Simulation summary

crystal	symmetry	case	experimental value	functional	remark	result
InGa5P2As4	Pm	-1.2% biaxial strain in the (001) plane	-	GFN1-xTB (tight binding)	-	volume 23.3 Å³/atom
Bi2O2Te (bismuth oxytelluride)	I4/mmm	-	-	PBEsol	-	volume 19.9 Å³/atom
BeCdHgSe3	P3m1	-	-	LDA	doubtful: the gap is so narrow that the bands may be inverted	mean electron effective mass 0.04 m_e
TiPt2Al	P4/mmm	-	-	PET-MAD-S 1.6 (machine-learned potential)	without LO-TO splitting	highest zone-center phonon frequency 332 cm-1
Ir3Si2	P-3m1	-	-	MACE-MPA-0 (machine-learned potential)	without LO-TO splitting	highest zone-center phonon frequency 350 cm-1
AgAu3Sn	C2/c	-	-	r2SCAN	without LO-TO splitting	highest zone-center phonon frequency 132 cm-1
SrPdBi2O6	R3	-	-	DD-PBE0	-	calculated band gap 1.90 eV
In5AlP4Sb2	P3m1	-	-	r2SCAN	-	lattice constant a 4.270 Å; lattice constant c 21.08 Å; density 4.831 g/cm³; mean distance to the nearest neighbour 2.571 Å
Pb9SnBi2	P4/mmm	fixed In9SnBi2 cell	-	PBEsol	-	mean distance to the nearest neighbour 3.226 Å; mean distance from the Pb site to its 12 nearest neighbours 3.371 Å
hexagonal zinc telluride	P63mc	uniaxially strained by -1% along [11-20]	unstrained ZnTe (phase not stated): hole mass 0.6 m_e (weighted average)	PBEsol	-	hole mass (harmonic mean over directions) 0.236 m_e; energy relative to the unstrained cell 0.685 meV/atom; uniaxial stress, positive in tension -0.676 GPa
orpiment (diarsenic trisulfide)	P21/c	(010) biaxial strain, ε = +2%	-	r2SCAN+D3(BJ)	-	longest distance from S to its first shell of neighbours 2.304 Å; strain normal to the (010) plane -0.942 %
Co5Al4	I4/mmm	(001) biaxial strain, ε = -3%	-	PBEsol+DMFT	-	largest lasting moment of a d shell in the paramagnet 0.396 μB; largest instantaneous moment of a d shell 1.420 μB; mass enhancement of the quasiparticles 1.684